Computed values

crystal	space group	method	remark	density of states N(E) averaged over approximately EF ± 0.2 eV [states/eV per atom]	average Fermi velocity [10⁵ m/s]
TiZn	P4/nmm	HISS	doubtful	0.574	3.772